Calculated properties

| Formula | Symmetry | Functional | Remark | Result |
|---|---|---|---|---|
| Tl2InPuBr6 | P21/c | r2SCAN+U | - | electrons per atom (filled shells, Pu 6d) 1.9; electrons per atom (filled shells, Pu 5f) 5.3; band centre from the valence band top (filled shells, Pu 5f) -0.87 eV; electrons per atom (filled shells, Br 4p) 5.3; band centre from the valence band top (filled shells, Br 4p) -2.30 eV |
| tetragonal VFeNiPt | I-4m2 | r²SCAN | - | net magnetic moment 0.4 μB/atom |
| triclinic Pr2MoB2O9 | P-1 | r²SCAN | 4f levels left out | energy above hull 0.0 meV/atom; density 4.99 g/cm³ |
| rhombohedral SrLa2Zn2Ga2 | R-3m | r²SCAN | - | mean Bader charge (Sr) 1.39 e; mean Bader charge (La) 0.88 e; mean Bader charge (Zn) -0.55 e; mean Bader charge (Ga) -1.02 e |
| orthorhombic SrAuGa2Ge | Imm2 | r²SCAN | - | resistivity times mean free path along worst axis 23.4 ×10⁻¹⁶ Ω m² |
| monoclinic K3FeIn2O6 | C2/m | r2SCAN+U | - | distance to the next valence band of its spin 0.00 eV |
| tetragonal Ag2CdTiS4 | I-42m | r²SCAN | - | mean electron effective mass 1.00 m_e |
| tetragonal Y2CoAl4Ge2 | I4/mmm | r²SCAN | - | unscreened plasma energy of free electrons 3.06 eV; least unscreened plasma energy over polarisations 1.56 eV; lowest plasmon 15.88 eV; sunlight absorbed by an opaque piece 51 %; daylight through a 10 nm film 28 %; width of hyperbolic range 0.16 eV |
| monoclinic La4Ru2Zn3 | C2/m | r²SCAN | - | absorption of a small sphere in water (400 to 700 nm) 15 μm²/μm³; absorption of a small sphere in water (700 to 1350 nm) 5.6 μm²/μm³ |
| monoclinic Tl2TiS3 | P2_1/m | r2SCAN+rVV10 | - | volume 23 Å³/atom |
| SrNi4Ga6 | P-6m2 | r²SCAN | - | mean Bader charge (Sr) 1.34 e; mean Bader charge (Ni) -0.54 e; mean Bader charge (Ga) 0.13 e |
| tetragonal TaPt3Zn2 | P4/mmm | r²SCAN | - | width of hyperbolic range 0.00 eV; mean interband ε2 from 800 to 2500 nm 33 |